formula	space group	system	method	remark	result
additional magnesium atom in the amorphous Zr41Si11N48 matrix	-	relaxed from the largest voids, mean over sites	PBEsol on r2SCAN geometries	the same calculation in r2SCAN missed its lab check; a learned potential made the glass; other atoms move most in some hops; some hops don't start from their lowest state; the glass settled further at some sites; single hops understate the barrier to diffusion	barrier of the easiest single hop 1.05 eV; solution energy at the easiest hop's saddle (against bulk Mg) 1.01 eV
Ni4 on θ-TaN(0001) terminated by a full NH layer in place of the next N	-	unreacted with the surface	RPBE	the same calculation in r2SCAN+rVV10 missed its lab check; rests on an intact structure that is metastable against reacting with the surface; the flat form may be barely stable, or a saddle; an idealized termination	energy of the heaped or upright form less the flat-lying form -0.61 eV
a-HfO2 (6.7 OH/nm²)	-	band of the bend of OH bonded to two Hf (the 3rd highest in wavenumber of 7 such; one mode per cell) at the reacting site after the step O-HfCl3* + H2O → O-HfCl2(OH)* + HCl (earlier: HfCl4 binds at O-H and loses Cl as HCl), 1.2 nm² cell	DFT-PBEsol	such values missed their lab check in r2SCAN+rVV10; one small patch, and a learned potential made the glass; the product may have lower forms	harmonic wavenumber 934 cm-1
aluminum nitride (AlN)	-	Zr_Al-V_Al, charge -2	DFT-r2SCAN	-	Bader charge of N (one atom 1.6 Å from the defect's centre) -2.02 e; Bader charge of N (one atom 1.8 Å from the defect's centre) -2.30 e; Bader charge of N (mean over 2 atoms 2.7 Å from the defect's centre) -2.23 e; Bader charge of Al (mean over 2 atoms 2.7 Å from the defect's centre) 2.39 e; Bader charge of N (mean over 2 atoms 3.0 Å from the defect's centre) -2.32 e; Bader charge of Al (mean over 3 atoms 3.4 Å from the defect's centre) 2.40 e
m-zirconia	-	Sc_Zr-Y_Zr, charge -1, spin 1/2, about C1 symmetry, nucleus: Y with 7 O at 2.16 to 2.36 Å, part of the defect, 2.36 Å from the atom with the most spin	DFT-HSE06	this charge is never the stable one; the isotropic part lacks core polarization	principal ⁸⁹Y hyperfine value (smallest in size) 3.40 MHz; principal ⁸⁹Y hyperfine value (middle in size) 3.54 MHz; principal ⁸⁹Y hyperfine value (largest in size) 3.89 MHz
AbBcBbA BcCaCcB → AbBcBbA CaAbAaC interlayer slide in parallel bilayer WSi2N4	-	at -2% biaxial strain, sites lettered from the bottom, anions in capitals	r2SCAN+rVV10	not checked against measurements	lattice constant (fixed at the lone layer's with this strain) 2.837 Å; change in the electrostatic potential step (vacuum above minus below) -212.6 mV; switchable 2D polarization (half the magnitude of the change in the vertical dipole per area) 0.941 pC/m; interlayer binding energy 27.42 meV/Å²; sliding barrier 10.90 meV per unit cell; sliding barrier per area 1.563 meV/Å²
clean copper (111) surface	-	reaction SiH3(NiPr2) → SiH3* + NiPr2* (dissociative adsorption), 0.88 nm² cell	r2SCAN+rVV10	not checked against measurements	adsorption energy before reaction (negative if bound) -1.21 eV; reaction energy (from the separated reactants to the product) -0.69 eV; reaction energy (from the separated reactants to the product, at the best site found) -0.80 eV
dimer-reconstructed Ge(100)-(2×1) surface with each dimer atom capped by one H	-	etch step Br(g) → Br (on its neighbour Ge), with none of the surface's bonds parted (the first reaction of Br• near the Ge-Ge back bond of (*Ge)GeBr3; once the site has reacted with 2 HBr), 1.28 nm² cell	HSE06-D3(BJ)//r2SCAN+rVV10	this method missed its lab check on barriers; a barrierless path may exist; a lower path may exist; another bond may react more easily; its electronic state is in doubt; semilocal DFT tends to lower or remove radicals' barriers; the etchant has already bound at the start; the saddle covers only part of the step; the saddle may be that of another motion	reverse barrier 0.03 eV
substitutional F at the O site in amorphous InGaZnO4 quenched at 270 K/ps	-	at an O site originally bonded to Ga at 1.88 Å, In at 2.08 Å, Zn at 2.28 Å, In at 2.36 Å	DFT-r2SCAN	a learned potential made the glass; not checked against measurements; one site in one model; includes a lasting rearrangement of the glass	Fermi level, counted upwards from the conduction band minimum, at which the ion takes two electrons and parts into a neutral O vacancy and a distant ion (charge +1) 0.42 eV
rutile titanium dioxide	P42/mnm, no. 136	Tc_Ti center, charge -1, spin 1, about D2h symmetry, nucleus: O with 3 Ti at 1.92 to 2.02 Å, 3.5 Å from the atom with the most spin, mean of 4 alike	r2SCAN on HSE06 geometries	-	quadrupole coupling eQVzz/h of ¹⁷O 1.44 MHz; net spin on the atom (in its Voronoi cell) -0.001 electrons
scandium trialuminide (Al3Sc)	Pm-3m, no. 221	Y impurity, rich limits set by the pure elements or spontaneous vacancies, ignoring other compounds	optB86b-vdW on r2SCAN geometries	the same calculation in r2SCAN missed its lab check; this route is in doubt	equilibrium activation energy of diffusion by Al vacancies, from its most stable site (Al-rich) 5.64 eV; equilibrium activation energy of diffusion by Al vacancies, from its most stable site (Sc-rich) 2.44 eV
Al(CH3)F2 adsorbed on Al-terminated Ni2Al3(10-11)	-	-	rev-vdW-DF2	-	zero-point energy change on adsorption 0.01 eV; work function change on adsorption (one adsorbate per 1.21 nm²) 0.20 eV; highest harmonic wavenumber of the adsorbate 3014 cm-1